Calculated properties

Compound & System & Method & Remark & Result \\
\hline
graphite(0001) slab & one impact of a neutral 14 eV Ar atom, incident axis tilted 45° from the surface normal, two top-layer C atoms 2.00 and 1.01 Å off axis, slab T = 0 K & r2SCAN molecular dynamics & one trajectory, not a mean & depth of the lowest point of the Ar trajectory below the topmost target atom (negative above it) -1.61 angstrom; closest-approach distance r$_{min}$ of the projectile to any carbon atom 2.04 angstrom; maximum recoil energy E$_{r}$,max of C slab atoms 1.36 eV \\
bare m-HfO$_{2}$($\bar{1}$11) surface & one impact of a neutral 15 eV Ar atom, incident along the normal, on a line that passes 0.80 Å from O 1.2 Å below the top and 1.59 Å from Hf 1.2 Å below the top, slab at 0 K & r2SCAN molecular dynamics & one trajectory, not a mean & depth of the lowest point of the Ar trajectory below the topmost target atom (negative above it) 0.13 angstrom; closest-approach distance r$_{min}$ of the projectile to any hafnium atom 1.94 angstrom; closest-approach distance r$_{min}$ of the projectile to any oxygen atom 1.87 angstrom \\